diamond cubic silicon (#227), Cr_i-Ge_Si, charge +1, spin 5/2, about C2v symmetry, nucleus: Ge with 4 Si at 2.39 to 2.47 Å and 1 Cr at 2.78 Å, part of the defect, 2.78 Å from the atom with the most spin by r2SCAN on HSE06 geometries -> Voronoi atomic spin population ρ 0.050 electrons
4H-SiC (P63mc), Mg on Si's site next to interstitial H, 4H polytype, charge +1, spin 1, on the quasi-cubic site of Si, about Cs symmetry, nucleus: Si with 4 C at 1.86 to 1.88 Å, 1.86 Å from the atom with the most spin, mean of 2 alike by DD-PBE0 on HSE06 geometries -> Voronoi atomic spin population ρ 0.005 electrons
alpha-quartz silicon dioxide (#154), Sn_Si, charge -1, spin 1/2, about C1 symmetry, nucleus: Si with 4 O at 1.57 to 1.63 Å, 3.37 Å from the atom with the most spin by HSE06 (remark: a lower, rearranged state exists) -> Voronoi atomic spin population ρ 0.003 electrons, s-orbital spin population in the atom's PAW sphere 0.002 electrons, site-projected net spin of p character (PAW sphere) 0.002 electrons
beta-silicon nitride (#176), P_Si-C_N, charge +1, spin 1/2, on the N site with 3 Si at a mean 1.73 Å, about Cs symmetry, nucleus: Si with 4 N at 1.73 to 1.75 Å, 3.4 Å from the atom with the most spin, mean of 2 alike by r2SCAN on HSE06 geometries -> Voronoi atomic spin population ρ 0.000 electrons
ordered Hf0.5Zr0.5O2 (#7), V_O-Al_Hf, polar orthorhombic phase, Hf and Zr in alternate (001) planes, charge 0, spin 1/2, on the O site with 2 Hf and 2 Zr at a mean 2.19 Å, about C1 symmetry, nucleus: Hf with 7 O at 2.07 to 2.25 Å, 3.77 Å from the atom with the most spin by PBEsol on HSE06 geometries -> Voronoi atomic spin population ρ 0.005 electrons
zinc-blende SiGe (F-43m), interstitial B, an ordered alloy, charge 0, spin 1/2, about Cs symmetry, nucleus: Ge with 1 B at 1.98 Å and 2 Si at 2.32 Å, with the most spin by r2SCAN on HSE06 geometries (remark: this charge is never the stable one) -> Voronoi atomic spin population ρ 0.426 electrons
monoclinic hafnium dioxide (#14), V_O, charge -1, spin 1/2, on the O site with 4 Hf at a mean 2.20 Å, about C1 symmetry, nucleus: Hf with 6 O at 2.05 to 2.25 Å, 3.39 Å from the atom with the most spin by HSE06 -> Voronoi atomic spin population ρ 0.077 electrons, s-orbital spin population in the atom's PAW sphere 0.002 electrons, site-projected net spin of p character (PAW sphere) 0.003 electrons, d contribution to the site's PAW-sphere spin magnetisation 0.041 electrons
anatase titania (#141), Cu_Ti, charge +2, spin 5/2, about Cs symmetry, nucleus: Cu with 6 O at 1.93 to 2.01 Å, part of the defect and with the most spin by r2SCAN on HSE06 geometries (remark: a lower, rearranged state exists) -> Voronoi atomic spin population ρ 1.022 electrons